DFT results

ωB97X-D3(BJ) predicts that gaseous Hf(CH3O)3(OH) has a dipole moment of 0.03 D.
PBEsol ΔSCF on HSE06 geometries gives a Si atom (bonded to 3 O at 1.61 to 1.65 Å and 1 Si at 2.41 Å; 1.3 Å from the defect's centre; 3.6 Å into the amorphous SiO2 from the interface at the Si face (0001) of 4H-SiC) at an O vacancy (charge 0; 2.7 Å into the amorphous SiO2 from the interface at the Si face (0001) of 4H-SiC) in a stack of SiO₂/4H-SiC (polar faces) (remark: atoms' shifts narrowly missed their lab check; one small model of the interface; the frozen core made Si's shifts 12% too large in test molecules) a core-level Si 2p binding-energy shift (relative to the same atom without the defect) of -0.57 eV, an initial-state part of the Si 2p shift (relative to the same atom without the defect) of -0.11 eV and a final-state (screening) part of the Si 2p shift (relative to the same atom without the defect) of -0.46 eV.